With HSE06, we obtain for bismuth-site tin (Sn_Bi) (9-fold site) in Ba₇Bi₃O₂ (#139) (1 in 6) (remark: doubtful: it includes the strain energy of another functional's geometry) a substitution energy E_sub of 0.43 eV.

With r2SCAN+D3(BJ), we obtain for the (100) surface of Sr₅Ga₂ (#15) (9.0 Å film) a γ_surf of 0.54 J/m^2.

Calculations on scandium-site lutetium (Lu_Sc) in a sheet of ScOBr (1 in 8) with PBEsol yield a substitution energy E_sub of -0.05 eV.

With r2SCAN, we obtain for BaCuAuP₄ (#43) a harmonic average of the effective mass of holes over crystal directions of 0.316 m_0 and a ΔE_mix vs. Fddd BaAu₂P₄ and Fddd BaCu₂P₄ of -2.070 meV atom⁻¹.

With HISS, we obtain for D022 TiAl₃ (#139) a density of states within about 0.4 eV of the Fermi energy of 0.319 states/eV per atom.

Calculations on the (010) surface of PdAu4Al (Amm2) (8.0 Å film) with HISS+SOC yield a density of states within about 0.2 eV of the Fermi energy of 0.348 states/eV per atom.

With PBEsol, we obtain for TiAuAl (F-43m) (remark: without LO-TO splitting) an ω_max(Γ) of 277 cm⁻¹.

With PBEsol, we obtain for the (001) surface of Sr₂SnS₃ (#15) (4.0 Å film) an ionization energy of 3.77 eV.

Calculations on In substituting for Ge in ZnGeO3 (Pnma) (1 in 8) with LDA (remark: doubtful: it includes the strain energy of another functional's geometry) yield a substitution energy E_sub of 2.69 eV.

Calculations on the (100) surface of ordered Mg₀.₂Cd₀.₄Hg₀.₄S (#119) (6.2 Å film) with HISS+SOC yield an ionization energy of 6.48 eV.

With HISS, we obtain for the (101) surface of ordered YGa₀.₂Al₀.₈ (#123) (10.5 Å film) a density of states within about 0.2 eV of the Fermi energy of 0.411 states/eV per atom.

With LAK, we obtain for the (110) surface of zinc-blende BAs (16.9 Å film) an EA of 4.61 eV.

Calculations on tin-site antimony (Sb_Sn) in SrSnS₃ (#148) (1 in 6) with PBEsol yield a substitution energy E_sub of 1.01 eV.

With PET-MAD-S 1.6 (machine-learned potential), we obtain for arsenic-site aluminum (Al_As) (site 2 of 2) in Sc₈As₃Se₄ (#12) (1 in 6) a substitution energy E_sub of 3.29 eV.

Calculations on the neutral calcium vacancy (V_Ca) in CaAuAs (#186) (24-atom cell, from the pure elements) with PBEsol yield an energy of formation of 3.52 eV.

Calculations on Al substituting for Zn in Sr3ZnN (R-3m) (1 in 7) with PET-OMat-S (machine-learned potential) yield a substitution energy E_sub of -0.01 eV.

Calculations on Pt₄Ag₅ (#139) with r2SCAN yield a lattice constant a of 8.579 Å and a cell length c of 3.981 Å.

With HISS, we obtain for a 2D slab of ordered Hf₀.₇₅Zr₀.₂₅S₀.₅Se₁.₅ (#6) (2 layers) a calculated smallest direct gap of 1.635 eV and a harmonic average of the effective mass of holes over crystal directions of 0.213 m_0.

With r2SCAN+rVV10, we obtain for platinum-site palladium (Pd_Pt) (4-fold site) in Sr₂Pt₃AgSn₄ (#115) (1 in 12) a density of states within about 0.4 eV of the Fermi energy of 0.426 states/eV per atom.

With r2SCAN, we obtain for RhNi₃Si₂ (#26) a density of states within about 0.4 eV of the Fermi energy of 0.303 states/eV per atom.

With PBEsol, we obtain for carbon-site nitrogen (N_C) (site 2 of 2) in Ti₄C₃S (#194) (5.56% N) a density of states within about 0.4 eV of the Fermi energy of 0.302 states/eV per atom.

Calculations on Pb₂SBr₂ (#63) with LDA yield an average electron effective mass of 0.32 m_0.

With PBEsol, we obtain for ScRh₂Si₂ (#139) a formation energy per atom of -1.06 eV/atom.

With mBEEF, we obtain for AgAuHg₂S₂ (#2) (remark: doubtful: it relaxed to a cell whose proportions differ from the given one's by over 8%) a cell volume per atom of 27.6 Å3/atom.